Computed values

Q: What does r2SCAN+rVV10 give for a surface O atom (bonded to 2 H and Zn; donating an H bond to Cl, donating an H bond to O; 0.7 Å above the adsorbate-free surface's top heavy atom) beside reacted SiHCl3 (split into Cl2HSi (on O) and Cl (on Zn)) on hydroxylated wurtzite ZnO(0001), with 5.6 bridging OH per nm² (coverage 0.92 per nm²) (remark: the slab has an unscreened polarization field; other products may be lower)?
A: The smallest bond length d(O–H) is 0.98 Å, the maximum O–H bond length is 1.00 Å, the O–Zn bond length is 2.07 Å, the H···Cl distance of the donated hydrogen bond is 2.32 Å and the H···O distance of the donated hydrogen bond is 1.69 Å.